crystal, symmetry, method, computed band gap [eV]
HgZn2BeSe4, I-42m, HSE06, 2.1